AM05 predicts that AuHO2 (No. 31) has an average DOS within approximately ±0.4 eV of the Fermi level of 0.396 states/eV per atom. PBEsol predicts that Cs2SiF6 (Fm-3m) has a calculated smallest direct gap of 7.212 eV.